Calculated properties

Calculations on NiCoO2 (R-3m) (+2.4% biaxial strain in (11-20), no Poisson relaxation) with SevenNet-l3i5 (machine-learned potential) (remark: doubtful: it relaxed to a cell whose proportions differ from the given one's by over 8%) yield an energy relative to the unstrained cell of 11.08 meV/atom and a mean in-plane stress, positive in tension of 7.331 GPa. With PET-OMAD-S (machine-learned potential), we obtain for Cd3S2Se (P3m1) (-3% isotropic strain within the (10-10) plane) an energy relative to the unstrained cell of 10.81 meV/atom and a mean in-plane stress, positive in tension of -2.226 GPa. With GGA-PBE, we obtain for GeSn5N8 (Pm) (shear strain of +3% between the [001] and [010] directions) an energy relative to the unstrained cell of 1.387 meV/atom and a shear stress of 0.901 GPa. Calculations on BiSi3 (Im-3m) (+2% biaxial strain in (001), no Poisson relaxation) with SevenNet-0 (machine-learned potential) yield an energy relative to the unstrained cell of 9.690 meV/atom and a mean in-plane stress, positive in tension of 3.608 GPa. With optB88-vdW, we obtain for InTaAs2Cl2 (Pm) (-1.6% biaxial strain in the (001) plane) an energy relative to the unstrained cell of 2.403 meV/atom and a mean in-plane stress, positive in tension of -0.923 GPa. With PET-OMAD-S (machine-learned potential), we obtain for GaInNSb (Pmc21) (under uniaxial strain of +1% in the [001] direction) an energy relative to the unstrained cell of 0.747 meV/atom and a uniaxial stress, positive in tension of 1.154 GPa. With DFT-LDA, we obtain for Ga2In2Se3Te (Cm) (+2% isotropic strain within the (100) plane) an energy relative to the unstrained cell of 5.783 meV/atom and a mean in-plane stress, positive in tension of 1.657 GPa. With SevenNet-0 (machine-learned potential), we obtain for wurtzite AlN (P63mc) (+2.4% uniaxial strain along [0001]) an energy relative to the unstrained cell of 5.347 meV/atom and a uniaxial stress, positive in tension of 6.856 GPa. Calculations on NbTa2N3 (Cm) (-2% isotropic strain within the (001) plane) with SevenNet-0 (machine-learned potential) yield an energy relative to the unstrained cell of 15.09 meV/atom and a mean in-plane stress, positive in tension of -11.30 GPa. With PET-MAD-S 1.6+D3(BJ) (machine-learned potential), we obtain for Bi2IBr (Cm) (+1.5% shear strain between [100] and [010]) an energy relative to the unstrained cell of 0.304 meV/atom and a shear stress of 0.170 GPa. Calculations on GeSi2O6 (C2) (+2.4% biaxial strain in (001), no Poisson relaxation) with rigid-ion Morse (force field) yield an energy relative to the unstrained cell of 3.547 meV/atom and a mean in-plane stress, positive in tension of 1.638 GPa. With bond-order (force field), we obtain for Zn3CdTe4 (P3m1) (-1.2% isotropic strain within the (0001) plane) an energy relative to the unstrained cell of 2.168 meV/atom and a mean in-plane stress, positive in tension of -1.034 GPa. Calculations on rhombohedral AlLaO3 (R-3c) (under uniaxial strain of +2% in the [0001] direction) with GGA-PBEsol yield an energy relative to the unstrained cell of 4.603 meV/atom and a uniaxial stress, positive in tension of 7.031 GPa. With GGA-PBE, we obtain for Ru2Ta4C3N3 (P-62m) (+3% isotropic strain within the (10-10) plane) an energy relative to the unstrained cell of 37.26 meV/atom and a mean in-plane stress, positive in tension of 17.33 GPa. With MACE-MPA-0 (machine-learned potential), we obtain for Mn4CdS5 (R-3m) (-0.75% isotropic strain within the (0001) plane) an energy relative to the unstrained cell of 0.517 meV/atom and a mean in-plane stress, positive in tension of -0.622 GPa. Calculations on Sc2InN3 (P-3m1) (+2% biaxial strain in the (10-10) plane) with PET-OMAD-S (machine-learned potential) yield an energy relative to the unstrained cell of 10.96 meV/atom and a mean in-plane stress, positive in tension of 7.338 GPa.